First-principles data

| Compound | Space group | Theory | Result |
|---|---|---|---|
| CH4Co2O7P2 | C2/c | r2SCAN+rVV10 | bulk modulus 81 GPa |
| Ba7Ca2Mn3Cr2O20 | C2/m | r2SCAN+U | distance to the next valence band of its spin 0.02 eV |